Compound	System	Theory	Bader charge on Ba [e]	Distance the Ba atom is displaced outwards [Å]	Shortest surface bond of the Ba atom [Å]	Remaining surface coordination of the Ba atom, ligands excluded
BaF2(111)	top Ba atom (originally bonded to 7 F) carrying 1 Cl (the surface has 1 F fewer), 1.48 nm² cell	r²SCAN+rVV10	1.70	0.01	2.61	6